monoclinic Li₂HgSnSSe₃ [#8] | LDA (remark: doubtful: it includes the strain energy of another functional's geometry) | ΔEf: -0.71 eV per atom
cubic MgTi₂O₄, ε_biax = +3% in the (110) plane, all other strains zero | r²SCAN | min. optical phonon freq. at Γ (imag. as negative): 181.0 cm^-1
rhombohedral Zn₅S₄Te [#160] | r²SCAN | atomic volume: 21.3 Å³ per atom
hexagonal LaCo₃Al₂ [#191] | HSE06 (remark: doubtful) | atomic volume: 16.9 Å³ per atom
Ga2Al3P5 [I-4m2], at 3 GPa | PBEsol | min. optical phonon freq. at Γ (imag. as negative): 85.96 cm^-1
trigonal Pt₅Se₆Te₄ [#156], P = 1.5 GPa | HSE06+D3(BJ) | atomic volume: 20.2 Å³ per atom
BeCdGe2P4 [I-4] | r2SCAN+D3(BJ) | mh* (harmonic average over directions): 0.248 m_0
orthorhombic Hf₂SSeTe₂ [#44] | AM05 | atomic volume: 27.7 Å³ per atom